Simulation summary

When the etch step CH3F(g) → CH3 (on 1 Mo) + F (on 1 Mo) (CH3F breaking its C-F bond) on bare β-Mo2N(001) (1.44 nm² cell) is calculated with r2SCAN+rVV10 (remark: its electronic state is in doubt; r2SCAN+rVV10's magnetism here may be an artefact; the surface is metastable, as it has a lower form), the Bader charge of the reacting Mo atom at the transition state is 1.18 e, the Bader charge of the reacting C atom at the transition state is 0.11 e and the Bader charge of the reacting F atom at the transition state is -0.65 e.